- tetragonal BiSbO4 (I4_1/a): DD-RSH-CAM calculated band gap 4.32 eV
- orthorhombic GaAlFe4Ti2 (Pmma), SL with (m, n) = (2, 2): PBEsol+DMFT calculated band gap 0.00 eV
- monoclinic ScCdMgN (P2/c), SL with (m, n) = (2, 2): HSE calculated band gap 0.00 eV
- rock-salt CdS: HSE calculated band gap 1.23 eV; vs experiment: CdS (P63mc): band gap = 2.5 eV (298 K)
- TaSe2 (R-3m): MS-B86bl calculated band gap 0.00 eV; vs experiment: TaSe2 (phase not stated): band gap = 0 eV (a metal, no gap)
- rhombohedral NbTaS4 (R3m), SL with (m, n) = (2, 2): HISS calculated band gap 0.00 eV
- HfTiS4 (P-3m1), 2 + 2 superlattice: r2SCAN+D3(BJ) (remark: doubtful: the gap is so narrow that the bands may be crossed or inverted) calculated band gap 0.04 eV
- monoclinic WMo3S4Se4 (Pm): r2SCANh calculated band gap 1.51 eV
- orthorhombic SnAg2Cu2Sc (Imm2), SL with (m, n) = (1, 1): rMS-RPBEl calculated band gap 0.00 eV
- tetragonal AlOs4 (I4/m): optB86b-vdW calculated band gap 0.00 eV
- Nb5RuGe2 (P-4m2): MS-B86bl calculated band gap 0.00 eV
- rhombohedral Y10CP (R-3m), SL with (m, n) = (1, 1): N12 calculated band gap 0.00 eV